First-principles data

Task: estimate the RPBE//r²SCAN+rVV10 result for the ligand transfer F* + BI3 → I* + BFI2, which hands I to a top Si atom (originally bonded to 3 O and 1 F) on α-cristobalite SiO2(101) with 4.9 F per nm² (1.63 nm² cell) (remark: r2SCAN+rVV10 missed its lab check on barriers).
Answer: ΔE‡ relative to the adsorbed state 1.68 eV, E$_{TS}$ − E$_{separated}$ reactants 1.95 eV, reverse activation energy from the adsorbed products 1.66 eV and effective barrier including desorption, defined as the largest rise from any state to a later state 1.95 eV

Q: What does rev-vdW-DF2//r²SCAN+rVV10 give for the reaction Ge-H* + Ti(OiPr)4 → Ge-Ti(OiPr)3* + iPrOH (ligand exchange on a hydrogen-ended surface) on H-terminated Ge(100)-(2×1) with one H per dimer atom (lateral cell area of 1.28 nm²) (remark: not checked against measurements; crowded by its periodic images; the saddle may be that of another motion)?
A: The transition-state energy relative to the adsorbed state is 0.71 eV, the E$_{TS}$ − E(separated reactants) is -0.03 eV and the reverse activation energy from the adsorbed products is 0.31 eV.